Calculated properties

PBEsol ΔSCF on HSE06 geometries predicts that an O atom (bonded to 3 Al at 1.77 to 1.94 Å; 2.4 Å from the defect's centre; 4.5 Å into the amorphous Al2O3 from the interface) at an O vacancy (charge +2; 3.3 Å into the amorphous Al2O3 from the interface) in a stack of a-Al2O3/a-In3GaZn2O8 stack (remark: atoms' shifts narrowly missed their lab check; one small model of the interface; includes a wider rearrangement of the stack) has an O 1s core-level shift relative to the same atom in the defect-free structure of 1.09 eV, a contribution of initial-state effects to the oxygen 1s XPS shift compared with the same atom without the defect of 1.14 eV and a final-state (screening) contribution to the O 1s binding energy shift relative to the same atom in the defect-free structure of -0.05 eV. HSE06 ΔSCF on r2SCAN geometries gives Bi on La's site in hexagonal La2O3 (space group P-3m1) (charge -2, atom: O with 1 Bi at 2.48 Å and 5 La at 2.54 to 2.77 Å, 2.5 Å from the defect) (remark: such values missed their lab check; metastable, as the same atoms form a lower defect) an O 1s core-level shift relative to the same site in the perfect crystal of 0.03 eV and an O 1s binding energy minus its site-averaged value in the defect-free lattice of -0.23 eV. LAK ΔSCF on r2SCAN geometries gives the O atom (of those within 4 Å) whose 1s level changes most at interstitial H (charge -1) in amorphous 5:1:6 indium-gallium-zinc oxide (remark: not checked against measurements; a learned potential made the glass; without the cell's charged background, about 0.2 eV higher per unit of positive charge; some sites include a lasting rearrangement of the glass; most sites probably have a lower form) an average O 1s chemical shift from the mean oxygen binding energy in the defect-free film (28 sites) of -0.08 eV, a XPS binding-energy shift of O 1s from the oxygen average in the defect-free film (lowest value among 28 sites) of -0.92 eV, an O 1s BE shift vs. the defect-free film's O mean (highest of 28 sites) of 0.82 eV and an average O 1s binding energy of the 5 sites bonded to 1 In and 3 Zn minus the average for O in the defect-free film of -0.01 eV. r2SCAN ΔSCF on HSE06 geometries gives an O atom (bonded to 1 Si at 1.67 Å and 2 Hf at 2.11 to 2.27 Å; 4.7 Å from the defect's centre; 0.4 Å into the amorphous SiO2 from the SiO2/HfO2 interface nearest the channel's upper face) at an O vacancy (charge +2; 0.5 Å into the amorphous SiO2 from the SiO2/HfO2 interface nearest the channel's upper face) in a stack of HfO2/SiO2 on a (001)-oriented silicon substrate (remark: atoms' shifts narrowly missed their lab check; one small model of the interface; includes a wider rearrangement of the stack; the defect has rebonded away from its first site; a final state kept from drawing electrons into an empty level; not converged with the cell's size) an O 1s XPS chemical shift from the mean line inside the amorphous SiO2 on the top face of the channel in the defect-free stack of 0.00 eV. HSE06 ΔSCF gives an O atom (bonded to 4 Hf at 2.06 to 2.65 Å; 2.5 Å from the defect's centre; 5.2 Å into the amorphous HfO2 from the interface) at interstitial H (charge +1; 4.0 Å into the amorphous HfO2 from the interface) in a stack of amorphous HfO2 on amorphous SiO2 (remark: atoms' shifts narrowly missed their lab check; one small model of the interface; includes a wider rearrangement of the stack) an O 1s binding energy shift relative to the average inside the defect-free amorphous HfO2 of -0.25 eV. r2SCAN ΔSCF predicts that an O atom (neighbours Ga at 1.86 Å (which has 4 O), Ga at 1.88 Å (4 O), Zn at 1.90 Å (4 O)) in amorphous In-Ga-Zn oxide (In:Ga:Zn = 1:3:6) (defect-free, quenched sample 5) (remark: not checked against measurements; a learned potential made the glass) has a ΔBE(O 1s) relative to the O mean in the defect-free film of 0.67 eV. LAK ΔSCF on r2SCAN geometries gives an O atom (neighbours In at 2.16 Å (which has 5 O), In at 2.18 Å (5 O), In at 2.24 Å (5 O), In at 2.44 Å (6 O); 2.33 Å from the defect) at an O vacancy holding one H (charge +1; as H on metal; the missing O was bonded to 2 In and 1 Ga; nearest metals Ga at 1.9 Å, In at 2.3 Å, In at 2.6 Å, In at 3.2 Å and In at 3.4 Å) in amorphous oxide of In and Ga in the atomic ratio 2:1 (remark: not checked against measurements; a learned potential made the glass; without the cell's charged background, about 0.2 eV higher per unit of positive charge) a ΔBE(O 1s) relative to the O mean in the defect-free film of 0.39 eV. HSE06 ΔSCF predicts that an O atom (bonded to 2 Hf at 1.97 to 2.04 Å and 1 Zn at 2.08 Å; 2.5 Å from the defect's centre; 1.6 Å into the amorphous HfO2 from the interface) at interstitial O (charge -2; 0.7 Å into the amorphous HfO2 from the interface) in a stack of a-HfO2/a-In3GaZn2O8 stack (remark: atoms' shifts narrowly missed their lab check; one small model of the interface; includes a wider rearrangement of the stack) has an O 1s binding energy shift relative to the average inside the defect-free amorphous HfO2 of -1.02 eV. LAK ΔSCF on r2SCAN geometries gives an O atom (neighbours Zn at 1.90 Å (which has 4 O), In at 2.08 Å (5 O), In at 2.10 Å (6 O)) in amorphous 3:2:1 indium-gallium-zinc oxide (defect-free, quenched sample 6) (remark: not checked against measurements; a learned potential made the glass) a ΔBE(O 1s) relative to the O mean in the defect-free film of -0.92 eV. HSE06 ΔSCF on r2SCAN geometries gives an O atom (neighbours Ga at 1.81 Å (which has 4 O), Ga at 1.91 Å (5 O), Zn at 1.99 Å (4 O)) in amorphous Ga-Zn oxide (Ga:Zn = 2:1) (defect-free, quenched sample 4) (remark: not checked against measurements; a learned potential made the glass) a ΔBE(O 1s) relative to the O mean in the defect-free film of -0.22 eV. HSE06 ΔSCF on r2SCAN+rVV10 geometries gives an O atom (in C4H10AlO2; bonded to C and Al; one of 2 alike) of the adsorbed product of the step O-AlMe(OiPr)* + H2O2 → O-Al(OMe)(OiPr)* + H2O (earlier: AlMe2(OiPr) monomer binds at O-H and loses Me as CH4) on hydroxylated α-Al2O3(0001), with 15.3 bridging OH per nm² (coverage 0.73 per nm²) (remark: not checked against measurements; the product may have lower forms) an O 1s BE shift (ref. O bound to C and Al in DMAI vapor) of -1.79 eV. PBEsol ΔSCF on HSE06 geometries gives an O atom (bonded to 1 Al at 1.82 Å and 2 Zr at 2.09 to 2.11 Å; 0.2 Å from the defect's centre; at the interface) at an O vacancy (charge +1; spin moment 1 μB; 0.1 Å into the amorphous Al2O3 from the interface) in a stack of a-ZrO2/a-Al2O3 stack (remark: atoms' shifts narrowly missed their lab check; one small model of the interface; the mean of any spin-split line; atoms move off their sites; the defect has rebonded away from its first site) an O 1s core-level shift relative to the same atom in the defect-free structure of 1.23 eV. r2SCAN ΔSCF on r2SCAN+rVV10 geometries gives an O atom (in a molecule with no bond to the surface; bonded to H and C; accepting an H bond from O, donating an H bond to O) of intact adsorbed iPrOH on α-SiO2(0001) (quartz) with 9.7 geminal Si–OH groups per nm² (coverage 0.70 per nm²) (remark: not checked against measurements) a core-electron binding-energy shift of O 1s relative to O bonded to H and C in isopropanol vapour of -0.28 eV, an initial-state part of the O 1s shift (relative to O bonded to H and C in gaseous iPrOH) of 0.89 eV and a final-state (screening) part of the O 1s shift (relative to O bonded to H and C in gaseous iPrOH) of -1.17 eV. HSE06 ΔSCF predicts that an O atom (bonded to 1 H at 0.96 Å, 1 Zn at 2.20 Å and 1 In at 2.21 Å; bonded to the added H; 4.7 Å into the amorphous InGaZnO4 from the interface) at a Ga vacancy with added 2 H (charge -1; 2.3 Å into the amorphous InGaZnO4 from the interface) in a stack of a-Al2O3/a-InGaZnO4 stack (remark: atoms' shifts narrowly missed their lab check; one small model of the interface; includes a wider rearrangement of the stack; an unsure alignment; the passivant doesn't stay bonded at the defect) has an O 1s core-level shift relative to the same atom in the defect-free structure of 1.79 eV. r2SCAN ΔSCF on r2SCAN+rVV10 geometries gives an O atom (bonded to C, and to Ti of the surface; accepting an H bond from O) of intact adsorbed acetylacetone (enol) on hydroxylated anatase TiO2(001) surface (4.7 terminal OH/nm²) (coverage 0.78 per nm²) (remark: not checked against measurements; the real surface's full reconstruction is left out) an O 1s binding energy shift relative to O bonded to C in gas-phase acetylacetone of 0.37 eV, an initial-state part of the O 1s shift (relative to O bonded to C in gaseous Hacac) of 1.77 eV and a final-state relaxation contribution to the O 1s core-level shift, referenced to O bonded to C in the free Hacac molecule of -1.40 eV. PBEsol ΔSCF on HSE06 geometries gives an O atom (bonded to 2 Al at 1.70 to 1.72 Å with an angle of 132°; 2.9 Å from the defect's centre; 4.7 Å into the amorphous Al2O3 from the interface) at an O vacancy (charge +2; 1.9 Å into the amorphous Al2O3 from the interface) in a stack of amorphous Al2O3 layer on a bixbyite-structured In2O3(001) substrate (remark: atoms' shifts narrowly missed their lab check; one small model of the interface; includes a wider rearrangement of the stack) an O 1s core-level shift relative to the same atom in the defect-free structure of -1.35 eV, a contribution of initial-state effects to the oxygen 1s XPS shift compared with the same atom without the defect of -1.33 eV and a final-state (screening) contribution to the O 1s binding energy shift relative to the same atom in the defect-free structure of -0.02 eV.